DD-r2SCAN gives Se on N's site in beta-Si3N4 (P63/m) (on the N site with 3 Si neighbours at a mean 1.73 Å, net spin 1 μB at charge 0 and 0 μB at charge -1) (remark: one charge is never the lowest (negative U); such values missed their lab check) a classical (Franck-Condon) emission energy for radiative electron capture at charge 0 of 1.20 eV, a vertical excitation energy from the defect level to the CBM, initial charge state -1 of 3.94 eV, a vertical optical emission energy, defect to valence band, charge -1 before capture of 3.01 eV and a vertical photoionization energy for hole emission from charge state 0 of 5.75 eV.
r²SCAN gives interstitial N in α-quartz SiO2 (P3221) (net spin 0 μB at charge +1 and 1 μB at charge 0) (remark: such energies were too low in their lab check) a classical (Franck-Condon) emission energy for radiative electron capture at charge +1 of 3.69 eV, a vertical excitation energy from the defect level to the CBM, initial charge state 0 of 6.46 eV, a vertical optical emission energy, defect to valence band, charge 0 before capture of 0.15 eV and a vertical photoionization energy for hole emission from charge state +1 of 2.92 eV.
DD-r2SCAN predicts that La on Hf's site next to interstitial H in monoclinic HfO2 (P21/c) (net spin 1 μB at charge -1 and 0 μB at charge -2, in a metastable form at charge -1) (remark: one charge is never the lowest (negative U); such values missed their lab check) has a classical (Franck-Condon) emission energy for radiative electron capture at charge -1 of 1.46 eV and a vertical excitation energy from the defect level to the CBM, initial charge state -2 of 5.25 eV.
HISS gives a Ni_i center in α-GaN (net magnetization 1 μB (q = +1), 0 μB (q = 0)) (remark: such values missed their lab check) a classical (Franck-Condon) emission energy for radiative electron capture at charge +1 of 0.28 eV, a vertical excitation energy from the defect level to the CBM, initial charge state 0 of 2.13 eV, a vertical optical emission energy, defect to valence band, charge 0 before capture of 1.92 eV and a vertical photoionization energy for hole emission from charge state +1 of 3.78 eV.